{"compound": "Au4In3SnSb4", "space_group": "Cm", "system": "Ag substituting for In (Ag_In) (next to 4 Au, 3 Sb and 3 Sn), sublattice concentration 1/9", "method": "DFT (r2SCAN)", "unit cell dimension a [Å]": 8.051, "unit-cell parameter b [Å]": 4.650, "lattice constant c [Å]": 16.29, "average of the 10 shortest interatomic distances from the doping site [Å]": 3.109, "ΔV/V (per-atom volumes) [%]": -0.993}